First-principles data

- hafnium dioxide (Pca2$_{1}$), Sr–Si defect pair (Sr$_\text{Hf}$–Si$_\text{Hf}$): HSE06 (remark: the host may rearrange around Si_Hf–Sr_Hf(0)) binding energy (positive if they attract) (Si_Hf(0) + Sr_Hf(0) → Si_Hf–Sr_Hf(0)) 1.75 eV
- Cd$_{5}$S$_{4}$Se (R3m), Se-on-Cd antisite defect, Wyckoff position 3a (0, 0, 0.8): r2SCAN+rVV10 with HSE06 band edges (remark: further charges may be stable) zero phonon line (electron capture at charge +1) 1.37 eV, relaxation energy (electron capture at charge +1) 0.60 eV, mean phonon energy (electron capture at charge +1) 24 meV, lower bound on the Huang Rhys factor (electron capture at charge +1) 25.1, classical barrier to nonradiative capture (electron capture at charge +1) 0.25 eV, emission peak if radiative (electron capture at charge +1) 0.77 eV
- AlCuSe$_{4}$Sn (I-4), Sn vacancy: r2SCAN+rVV10 with HSE06 band edges (remark: further charges may be stable) transition level above valence band (0/-2) 1.29 eV, transition level below conduction band (0/-2) 0.30 eV
- AgAl$_{3}$As$_{2}$Se$_{2}$ (P-4m2), neutral Ag vacancy, Ag-rich regime: r²SCAN formation energy 0.59 eV
- rutile GeO2 (P42/mnm), Si on Ge's site: r2SCAN with HSE06 band edges transition level above valence band (+1/0) 0.22 eV, transition level below conduction band (+1/0) 3.51 eV
- H$_{6}$K$_{2}$N$_{3}$Na(1 0 0) slab (P4$_{2}$/m), outermost layer a half layer of K, subsurface 2 H, from the bulk band edges: HSE06 ionization energy 3.50 eV
- tarapacaite (potassium chromate(VI)), (0 1 0) slab, outermost layer O, subsurface K$_{2}$CrO$_{2}$: r²SCAN surface energy 0.32 J/m²
- AlCoGa$_{2}$(0 1 0) slab (Cmcm), outermost layer Al, subsurface 2 Ga: r²SCAN moment within spheres of topmost atoms (Co) 0.83 μB
- BeMgP$_{4}$Sn$_{2}$ (I-4), Fe at the Sn position, 2b site (0, 0, 0.5), under growth conditions most favorable to the defect: r2SCAN with HSE06 band edges formation energy with Fermi level at valence band top (charge +2) 2.98 eV, formation energy with Fermi level at valence band top (charge +1) 2.11 eV, formation energy with Fermi level at valence band top (charge 0) 2.39 eV, formation energy with Fermi level at valence band top (charge -1) 3.02 eV, formation energy with Fermi level at valence band top (charge -2) 4.57 eV, formation energy with Fermi level at valence band top (charge -3) 7.10 eV
- MoN$_{3}$Y(0 1 0) slab (C2/c), outermost layer 2 N, subsurface Y: r²SCAN calculated gap at face 1.91 eV
- K2Te (Fm-3m), (110) surface, ending in K2Te over K2Te: r2SCAN+rVV10 filled surface states above valence top 0.42 eV, tensile surface stress averaged over directions 0.0 N/m
- Zr2Pd2GaBi (I-42d), (001) surface, ending in half a plane of Pd over Zr: r²SCAN tensile surface stress averaged over directions 2.0 N/m
- 4H-carborundum, S–O defect pair (S$_\text{C}$–O$_\text{C}$): HSE06 binding energy (positive if they attract) (Fermi level at mid-gap) -0.13 eV, binding energy (positive if they attract) (Fermi level at the conduction band's bottom) 0.96 eV, binding energy (positive if they attract) (between neutral defects) 0.96 eV
- Hf$_{3}$O$_{8}$Ti (I-42m), O vacancy, Wyckoff 8i, at 0.21 0.21 0.16 in direct coordinates: r2SCAN with HSE06 band edges zero phonon line (hole capture at charge 0) 4.09 eV, relaxation energy (hole capture at charge 0) 1.04 eV, mean phonon energy (hole capture at charge 0) 47 meV, lower bound on the Huang Rhys factor (hole capture at charge 0) 22.2, classical barrier to nonradiative capture (hole capture at charge 0) 2.22 eV, emission peak if radiative (hole capture at charge 0) 3.05 eV
- Hf$_{0.5}$Zr$_{1.5}$CuSb$_{3}$ (P-4m2), statistically disordered mixed crystal: r²SCAN volume 22.1 Å³ per atom
- Mg$_{4}$NiO$_{5}$(2 0 1) slab (C2/m), outermost layer a half layer of Ni, subsurface O: r2SCAN+U moment within spheres of topmost atoms (Ni) 1.53 μB
- scandium oxysulphide (P6$_{3}$/mmc), S-on-O antisite defect: r2SCAN with HSE06 band edges transition level above valence band (+1/0) 0.12 eV, transition level below conduction band (+1/0) 3.07 eV
- DyIS(0 1 3) slab (Pmmn), outermost layer I, subsurface Dy, I, S, S and Dy, from the bulk band edges: r2SCAN+rVV10 (remark: 4f levels left out) electron affinity 3.72 eV
- BaSrCu2Se2F2 (P4mm), O on F's site: DD-RSH-CAM transition level above valence band (0/-1) 0.10 eV, transition level below conduction band (0/-1) 3.35 eV
- dizirconium silicide (I4/mcm), neutral Zr vacancy, Zr-rich regime: r²SCAN unrelaxed formation energy 4.58 eV
- GeHfTe (P4/nmm), Ge–Te antisite pair, charge: 0: r2SCAN+rVV10 energy to exchange two nearby atoms 2.84 eV
- β-magnesium sulphate, F at the O position, Wyckoff 4c, x = 0.12, y = 0.25, z = 0.77: r2SCAN with HSE06 band edges transition level above valence band (0/-1) 4.14 eV, transition level below conduction band (0/-1) 3.71 eV
- MgNi4O8 (R-3m), (01-12) surface, ending in 2 O over MgNi2, from the bulk band edges: HSE06 electron affinity 5.73 eV
- monoclinic zirconium oxide, Ca–Ca defect pair (Ca$_\text{Zr}$–Ca$_\text{Zr}$): r²SCAN (remark: the host may rearrange around Ca_Zr–Ca_Zr(-1); the host may rearrange around Ca_Zr(0)) binding energy (positive if they attract) (Ca_Zr(-1) + Ca_Zr(0) → Ca_Zr–Ca_Zr(-1)) 1.04 eV